Simulation summary

LAK on r2SCAN geometries gives an In atom (neighbours O at 2.08, 2.12, 2.16, 2.16 and 2.22 Å; nearest metal Ga at 2.89 Å; 4.59 Å from the defect) at an O vacancy (charge +1; the missing O was bonded to 1 In and 2 Zn; nearest metals Zn at 2.0 Å, In at 2.2 Å, Zn at 2.9 Å, Ga at 3.1 Å and Ga at 3.3 Å) in amorphous InGaZnO4 with a low mass density of 5.24 g cm⁻³ (remark: not checked against measurements; a learned potential made the glass; it may ionize in a larger cell; the isotropic part lacks core polarization; this form is never the stable one in HSE06) a ¹¹⁵In hyperfine tensor average (Axx + Ayy + Azz)/3 of 465 MHz, a weakest principal hyperfine coupling to the indium-115 nucleus of 460 MHz, a ¹¹⁵In A-tensor principal value (middle by absolute value) of 461 MHz and a ¹¹⁵In hyperfine interaction along the principal axis of strongest coupling of 473 MHz.